1. solid solution of 40 mol% AlAs in GaAs, Zn-doped at a level of 10^19 cm⁻³, after growth at 650 °C with anion share 0.3: VASP (PBEsol) (remark: in holes, at the solubility limit) base-10 logarithm of the doping limit per cm³ 19.75
2. MoS2, doped with 10^20.7 cm⁻³ Nb, grown at 700 °C with anion share 0.7: VASP (PBEsol with hybrid band edges) (remark: in holes, at the solubility limit) base-10 logarithm of the doping limit per cm³ 19.44
3. arsenic-doped ZnTe with a dopant concentration of 10^16.75 cm⁻³, grown at 750 °C and anion share 0.35: HSE (33% exact exchange) defect energies in mass action (remark: in holes, at the solubility limit) base-10 logarithm of the doping limit per cm³ 19.08
4. Be-doped Si with a doping level of 10^20.62 cm⁻³ and a growth temperature of 900 °C: our DFT code (r2SCAN) (remark: in holes, at the solubility limit) base-10 logarithm of the doping limit per cm³ 15.83
5. tin-doped GaSb with a dopant concentration of 10^17.4 cm⁻³, grown at 600 °C and anion share 0.5: VASP (PBEsol with hybrid band edges) (remark: in holes, at the solubility limit) base-10 logarithm of the doping limit per cm³ 19.37
6. zinc-doped GaAs with a dopant concentration of 10^20.45 cm⁻³, grown at 900 °C and anion share 0.65: our DFT code (r2SCAN) (remark: in holes, at the solubility limit) base-10 logarithm of the doping limit per cm³ 20.73
7. gallium-doped germanium with a dopant concentration of 10^20.15 cm⁻³, grown at 520 °C under a hydrogen partial pressure of 10^−1 bar and subsequently annealed at 300 °C: HSE (25% exact exchange in Si, 33% in Ge) defect energies with mass action (remark: in holes, at the solubility limit) base-10 logarithm of the doping limit per cm³ 20.37
8. sodium-doped SnS with a dopant concentration of 10^18.8 cm⁻³, grown at 275 °C and anion share 1: VASP (PBEsol with hybrid band edges) (remark: in holes, at the solubility limit) base-10 logarithm of the doping limit per cm³ 19.61
9. 4H-SiC, doped with 10^20.15 cm⁻³ Al, grown at 2175 °C with anion share 1: VASP (PBEsol) (remark: in holes, at the solubility limit) base-10 logarithm of the doping limit per cm³ 20.68
10. niobium-doped WS2 with a dopant concentration of 10^20.7 cm⁻³, grown at 900 °C and anion share 0.6: VASP (PBEsol with hybrid band edges) (remark: in holes, at the solubility limit) base-10 logarithm of the doping limit per cm³ 19.66
11. boron-doped diamond (C) with [B] = 10^18.25 cm⁻³ grown at 1700 °C: VASP (PBEsol with hybrid band edges) (remark: in holes, at the solubility limit) base-10 logarithm of the doping limit per cm³ 17.76
12. sodium-doped SnSe with a dopant concentration of 10^19.6 cm⁻³, grown at 300 °C and anion share 1: our DFT code (r2SCAN) (remark: in holes, at the solubility limit) base-10 logarithm of the doping limit per cm³ 19.93
13. Si, doped with 10^20 cm⁻³ Ga, grown at 950 °C: HSE (25% exact exchange in Si, 33% in Ge) defect energies with mass action (remark: in holes, at the solubility limit) base-10 logarithm of the doping limit per cm³ 19.61
14. germanium containing 10^20.47 Ga atoms/cm³ and 10^20.7 Sn atoms/cm³, heat-treated at 725 °C following growth in a 10^0 bar hydrogen ambient at 900 °C: VASP (PBEsol with hybrid band edges) (remark: in holes, at the solubility limit) base-10 logarithm of the doping limit per cm³ 20.67
15. hexagonal 4H-SiC with Al at a doping level of 10^17.9 cm⁻³ (growth conditions: 1750 °C, anion share 0.8): our DFT code (r2SCAN) (remark: in holes, at the solubility limit) base-10 logarithm of the doping limit per cm³ 19.78
16. MoS2–WS2 alloy (25% WS2) doped with Ta to 10^20.6 cm⁻³, grown at 1100 °C, anion share 0.6 and a hydrogen partial pressure of 10^−4 bar, with a post-growth anneal at 675 °C: our DFT code (r2SCAN) (remark: hydrogen from H2 or its compound with the anion, whichever gives it the lower chemical potential; in holes, at the solubility limit) base-10 logarithm of the doping limit per cm³ 20.86
17. beryllium-doped GaAs with a dopant concentration of 10^19.12 cm⁻³, grown at 1000 °C and anion share 0.38: HSE (33% exact exchange) defect and phase energies in mass action (remark: in holes, at the solubility limit) base-10 logarithm of the doping limit per cm³ 20.03
18. ZnTe, doped with 10^16.65 cm⁻³ P, grown at 800 °C with anion share 0.2: our DFT code (r2SCAN) (remark: in holes, at the solubility limit) base-10 logarithm of the doping limit per cm³ 20.24
19. GaSb, doped with 10^20.53 cm⁻³ Zn, grown at 700 °C with anion share 0.5: our DFT code (r2SCAN) (remark: in holes, at the solubility limit) base-10 logarithm of the doping limit per cm³ 20.72
20. germanium-doped AlSb with a dopant concentration of 10^18.7 cm⁻³, grown at 900 °C and anion share 0.4: our DFT code (r2SCAN) (remark: in holes, at the solubility limit) base-10 logarithm of the doping limit per cm³ 20.02
21. sodium-doped SnO with a dopant concentration of 10^19.05 cm⁻³, grown at 545 °C and anion share 1: our DFT code (r2SCAN) (remark: in holes, at the solubility limit) base-10 logarithm of the doping limit per cm³ 19.89
22. mercury-doped GaAs with a dopant concentration of 10^20.1 cm⁻³, grown at 900 °C and anion share 0.75: VASP (PBEsol) (remark: in holes, at the solubility limit) base-10 logarithm of the doping limit per cm³ 19.37
23. magnesium-doped InSe with a dopant concentration of 10^17.45 cm⁻³, grown at 650 °C and anion share 1: our DFT code (r2SCAN) (remark: in holes, at the solubility limit) base-10 logarithm of the doping limit per cm³ 15.10
24. solid solution of 50 mol% WSe2 in WS2, Nb-doped at a level of 10^19.8 cm⁻³, after growth at 900 °C with anion share 0.7: VASP (PBEsol with hybrid band edges) (remark: in holes, at the solubility limit) base-10 logarithm of the doping limit per cm³ 20.48
25. magnesium-doped GaSe with a dopant concentration of 10^17.45 cm⁻³, grown at 750 °C and anion share 1: our DFT code (r2SCAN) (remark: in holes, at the solubility limit) base-10 logarithm of the doping limit per cm³ 16.20
26. GaP–GaAs alloy (20% GaAs) doped with Hg to 10^19.2 cm⁻³, grown at 725 °C, anion share 0.47 and a hydrogen partial pressure of 10^−1.5 bar, with a post-growth anneal at 375 °C: our DFT code (r2SCAN) (remark: in holes, at the solubility limit) base-10 logarithm of the doping limit per cm³ 16.87
27. BAs–BP alloy (10% BP) doped with Be to 10^18.75 cm⁻³, grown at 900 °C, anion share 0.5 and a hydrogen partial pressure of 10^−3 bar, with a post-growth anneal at 575 °C: VASP (PBEsol with hybrid band edges) (remark: in holes, at the solubility limit) base-10 logarithm of the doping limit per cm³ 19.13
28. GaP with 25% GaAs, doped with 10^17.25 cm⁻³ Be, grown at 800 °C with anion share 0.4 and 10^−1 bar of hydrogen, annealed at 475 °C: VASP (PBEsol with hybrid band edges) (remark: in holes, at the solubility limit) base-10 logarithm of the doping limit per cm³ 19.21
29. solid solution of 50 mol% SnSe in SnS, Li-doped at a level of 10^19.6 cm⁻³, after growth at 650 °C with anion share 1: our DFT code (r2SCAN) (remark: in holes, at the solubility limit) base-10 logarithm of the doping limit per cm³ 20.59
30. beryllium-doped GaAs with a dopant concentration of 10^19.7 cm⁻³, annealed at 400 °C after growth at 900 °C, an anion share of 0.7 and a hydrogen partial pressure of 10^−1 bar: VASP (PBEsol) (remark: in holes, at the solubility limit) base-10 logarithm of the doping limit per cm³ 20.89
31. lithium-doped MgSe with a dopant concentration of 10^17.65 cm⁻³, grown at 680 °C and anion share 1: VASP (PBEsol) (remark: in holes, at the solubility limit) base-10 logarithm of the doping limit per cm³ 13.50
32. Ge–45% Si alloy with aluminum doping of 10^17.8 cm⁻³, grown at 600 °C under a hydrogen partial pressure of 10^−1 bar and post-annealed at 300 °C: HSE (25% exact exchange in Si, 33% in Ge) defect energies with mass action (remark: in holes, at the solubility limit) base-10 logarithm of the doping limit per cm³ 19.51